[r2SCAN ΔSCF on r2SCAN+rVV10 geometries] clean monoclinic ZrO₂(1̄11) slab, Ti atom (in C9H21O3Ti; bonded to 3 O, and to 2 O of the surface) of reacted Ti(OiPr)4 (split into C9H21O3Ti (on O and Zr) and C3H7O (on Zr)), adsorbate coverage of 0.56 per nm² (remark: not checked against measurements; other products may be lower; less sure, as electrons probably drifted into a level that the hole pulls down; less sure for a transition metal in a compound): core-level Ti 2p3/2 binding-energy shift (relative to Ti bonded to 4 O in gaseous Ti(OiPr)4) = 0.34 eV, final-state (screening) part of the Ti 2p3/2 shift (relative to Ti bonded to 4 O in gaseous Ti(OiPr)4) = -1.28 eV
[HSE06 ΔSCF on r2SCAN+rVV10 geometries] bare GaAs(110), Ti atom (in Cl3Ti; bonded to 3 Cl, and to As of the surface) of the adsorbed product of the step TiCl4 → TiCl3* + Cl*, coverage 0.74 per nm² (remark: not checked against measurements; the product may have lower forms; less sure, as electrons probably drifted into a level that the hole pulls down; less sure for a transition metal in a compound): Ti 2p3/2 binding energy shift relative to Ti bonded to 4 Cl in gas-phase TiCl₄ = -3.53 eV
[r2SCAN ΔSCF on r2SCAN+rVV10 geometries] bare TiN (100) substrate, surface Ti atom (bonded to 5 N, and to Cl of the adsorbate; 0.1 Å below the adsorbate-free surface's top heavy atom; one of 3 alike) beside reacted SiMeCl3 (split into CH3Cl2Si (on Ti) and Cl (on Ti)), adsorbate coverage of 0.86 per nm² (remark: its lab check passed, but had no case like this; other products may be lower): Ti 2p3/2 binding energy shift relative to the substrate peak = 0.24 eV, initial-state Ti 2p3/2 chemical shift referenced to the substrate signal = 0.36 eV, final-state component of the Ti 2p3/2 CLS (referenced to the substrate line) = -0.12 eV
[PBEsol ΔSCF on r2SCAN+rVV10 geometries] hydroxylated anatase TiO₂ (001) facet with 4.7 singly coordinated OH groups per nm², surface Ti atom (bonded to 5 O, and to O of the adsorbate; 1.3 Å below the adsorbate-free surface's top heavy atom) beside the adsorbed product of the step O-TiI3* + H2O → O-TiI2(OH)* + HI (earlier: TiI4 binds at O-H and loses I as HI), adsorbate coverage of 0.78 per nm² (remark: its lab check passed, but had no case like this; the real surface's full reconstruction is left out; the product may have lower forms; less sure, as electrons probably drifted into a level that the hole pulls down; less sure for a transition metal in a compound): Ti 2p3/2 binding energy shift relative to the substrate peak = -0.18 eV
[RPBE ΔSCF on r2SCAN+rVV10 geometries] bare C54-TiSi2(001), surface Ti atom (bonded to 6 Si, and to O, Cl and Mo of the adsorbate; 0.1 Å above the adsorbate-free surface's top heavy atom) beside reacted MoOCl4 (split into Cl2Mo (on Si and Ti), O (on Si and Ti) and 2 × Cl (on Ti)), coverage 0.64 per nm² (remark: its lab check passed, but had no case like this; the thin slab distorts; the surface is metastable, as it has a lower form; other products may be lower): Ti 2p3/2 binding energy shift relative to the substrate peak = 0.71 eV
[r2SCAN ΔSCF on r2SCAN+rVV10 geometries] bare GaN (101̄0) substrate, Ti atom (bonded to 4 N, and to N of the surface) of intact adsorbed Ti(NMe2)4, adsorbate coverage of 1.01 per nm² (remark: not checked against measurements; partly dissociated, with a bond stretched by over 18%; less sure, as electrons probably drifted into a level that the hole pulls down; less sure for a transition metal in a compound): core-level Ti 2p3/2 binding-energy shift (relative to Ti bonded to 4 N in gaseous Ti(NMe2)4) = 0.97 eV, final-state (screening) part of the Ti 2p3/2 shift (relative to Ti bonded to 4 N in gaseous Ti(NMe2)4) = -1.43 eV
[HSE06 ΔSCF on r2SCAN+rVV10 geometries] amorphous HfO₂ bearing 6.7 OH groups per square nanometer, Ti atom (bonded to 4 F, and to 2 O of the surface) of intact adsorbed TiF4, adsorbate coverage of 0.84 per nm² (remark: not checked against measurements; one small patch, and a learned potential made the glass; partly dissociated, with a bond stretched by over 18%; a bond of the surface opens; less sure, as electrons probably drifted into a level that the hole pulls down; less sure for a transition metal in a compound): Ti 2p3/2 binding energy shift relative to Ti bonded to 4 F in gas-phase TiF₄ = -3.41 eV
[PBEsol ΔSCF on r2SCAN+rVV10 geometries] bare NiSi (010) substrate (Pnma axes, b < a, c), Ti atom (bonded to 4 O, and to Si of the surface) of intact adsorbed Ti(OiPr)4, adsorbate coverage of 0.44 per nm² (remark: not checked against measurements; the thin slab distorts; the surface is metastable, as it has a lower form; partly dissociated, with a bond stretched by over 18%; less sure for a transition metal in a compound): core-level Ti 2p3/2 binding-energy shift (relative to Ti bonded to 4 O in gaseous Ti(OiPr)4, after adding the adsorbate-free surface's work function) = -1.62 eV